DFT results

[r2SCAN+SOC] BaAgSi [No. 194], (11-20) surface plane, 8.7 Å film: density of states within about 0.2 eV of the Fermi level = 0.904 states/eV per atom
[r2SCAN+rVV10] ZnIn2S4, point defect Pb_In (4-fold site) in a sheet, 1 in 8 (remark: doubtful: the moment doesn't fit the electron count, so bands are partly filled on this k-mesh): net spin moment of the cell = 0.556 μB, largest spin moment on one atom = 0.079 μB
[r2SCAN] Ru3Co2Ni2 [R-3m], (10-11) surface, 8.9 Å film: surface energy = 2.5 J/m²
[HSE06] thortveitite-type Sc2Si2O7, point defect Cr_Si, 1 in 8 (remark: doubtful: two programs disagree under PBEsol): largest spin moment on one atom = 1.655 μB
[LDA] NaSnBr3, atomically thin sheet: electron affinity = 4.4 eV
[mBEEF] LaRhAsO [No. 129]: density of states within about 0.2 eV of the Fermi level = 0.540 states/eV per atom
[PBEsol] CoPtNi2 [No. 119]: bulk modulus = 242 GPa
[r2SCAN] La4SnSb2 [No. 122]: density of states within about 0.4 eV of the Fermi level = 0.867 states/eV per atom
[PBEsol] Mn6BSiGe [No. 174]: net moment = 0.8 μB per atom
[r2SCAN] BaAu2GaSi [P4/nmm]: calculated band gap = 0.0 eV
[PBE0-1/3] ScInAl2N4 [No. 25], point defect V_In (q = 0), 32-atom cell: net spin moment of the cell = 3 μB, largest spin moment on one atom = 0.321 μB
[r2SCAN+SOC] Ca5Ag2Al [No. 69]: density of states within about 0.4 eV of the Fermi level = 0.628 states/eV per atom
[HSE06] Sc4Ru2GaSn [No. 166], point defect Al_Ga, 1 in 4: density of states within about 0.4 eV of the Fermi level = 0.391 states/eV per atom
[rev-vdW-DF2] Ca2AgAuAs2 [P-6m2] (remark: doubtful: it includes the strain energy of another functional's geometry): energy of formation = -0.8 eV per atom
[r2SCAN] LaAsP [No. 14]: lattice constant a = 4.172 Å, lattice constant b = 6.859 Å, lattice constant c = 10.58 Å, density = 5.592 g/cm³, mean distance to the nearest neighbour = 2.564 Å, β of the conventional cell = 106.2 °
[HSE06] YPtSi2 [No. 11], point defect V_Si (q = 0) (4-fold site), 32-atom cell: density of states within about 0.4 eV of the Fermi level = 0.312 states/eV per atom